{"formula": "TaW3Se8", "sg": "Imm2", "xc": "r2SCAN+D3(BJ)", "lattice constant a [Å]": 3.338, "lattice constant b [Å]": 25.91, "lattice constant c [Å]": 5.781}
{"formula": "CaAu2In2", "sg": "I4/mmm", "case": "(100) surface plane, slab thickness = 8.6 Å", "xc": "HSE06 hybrid DFT", "density of states within about 0.2 eV of the Fermi level [states/eV per atom]": 0.499}